Formula & Space group & System & Method & Remark & Result \\
\hline
CH$_{2}$* → CH* + H* on Ir(111) precovered with 7.8 × 10¹⁴ CH cm⁻² & - & surface cell area 1.03 nm² & harmonic transition-state theory on optB88-vdW//rev-vdW-DF2 & the same calculation in rev-vdW-DF2 missed its lab check on clean surfaces' barriers & log10(k$_{1}$/s⁻¹), forward step, T = 200 °C 9.9; log10(k$_{1}$/s⁻¹), forward step, T = 300 °C 10.5; log10(k$_{1}$/s⁻¹), forward step, T = 400 °C 10.9; 300 °C reverse rate constant per site at unit coverages, log10(k/s⁻¹) 8.4 \\
α-cristobalite SiO2(101) with 4.9 single silanols per nm² & - & surface O atom (bonded to H, and to F of the adsorbate; accepting an H bond from O, donating an H bond to O; 1.0 Å above the adsorbate-free surface's top heavy atom) beside reacted F2 (split into F (on Si) and FHO (with OH from the slab, with no bond to the surface)), coverage 0.61 per nm² & PBEsol ΔSCF on r2SCAN+rVV10 geometries & its lab check passed, but had no case like this; other products may be lower; less sure, as electrons probably drifted into a level that the hole pulls down & O 1s core-electron binding energy (CEBE) from the adsorbate-free substrate's vacuum level on a scale anchored to one measured line 540.62 eV; O 1s CLS relative to the substrate component 2.68 eV \\
elementary step cyclo[CH(SiH$_{3}$)CHCHCHCH]* → c-C5H5* + SiH$_{3}$* on the silicon-terminated tetragonal MoSi$_{2}$(112) surface & - & - & r2SCAN+rVV10//rev-vdW-DF2 & the same calculation in rev-vdW-DF2 missed its lab check; a much lower path may exist & activation energy from the adsorbed reactant 1.55 eV; energy of the activated complex relative to the reactant in the gas phase -0.25 eV \\
a-InGaZnO$_{4}$ (cooling rate 3 K/ps) & - & O atom (bonded to 3 In; 3.94 Å from the defect) at interstitial H (charge -1; as H on metal; nearest metals In at 1.8 Å, Ga at 2.7 Å, Zn at 2.9 Å, Ga at 2.9 Å and In at 2.9 Å) & LAK on r2SCAN geometries & such values missed their lab check; a learned potential made the glass; usually not the lowest form at this charge; includes a lasting rearrangement of the glass & ¹⁷O quadrupolar coupling constant C_Q 4.90 MHz \\
hexagonal La2O3 & P-3m1 & Br on O's site, on the 1a site with 6 La + 6 O neighbours at a mean 2.94 Å & DD-RSH-CAM & - & nearest-neighbour distance d$_{NN}$ of Br (neighbour: La), charge +1 2.95 Å; Br dopant offset from the lattice site at q = +1 0.00 Å; nearest-neighbour distance d$_{NN}$ of Br (neighbour: La), charge 0 2.95 Å; Br dopant offset from the lattice site at q = 0 0.00 Å \\
amorphous HfO$_{2}$ film surface with an areal OH density of 6.7/nm² & - & Hf(NO3)4 adsorbed, 1.19 nm² supercell & ωB97M-V//r2SCAN+rVV10 & not checked against measurements; a lower, reacted state exists; one patch of a glass that a learned potential made & ΔE$_{ads}$ for the molecularly adsorbed state (negative = stable) -2.56 eV \\
gaseous diethoxy(methyl)silane (SiHMe(OEt)2) & - & C atom (bonded to 2 H, O and C; one of 2 alike), gas phase, single molecule & r2SCAN on r2SCAN+rVV10 geometries & - & ground-state partial charge on C from Bader analysis 0.55 e; atoms-in-molecules (AIM) charge on C with the core vacancy present and its charge counted -0.58 e \\
TiN(100)-supported Au_6 cluster (bare support) & - & unreacted with the surface & PBEsol & the same calculation in r2SCAN+rVV10 missed its lab check; a larger cell may hold a lower, longer shape & energy of the heaped or upright form less the flat-lying form 0.72 eV \\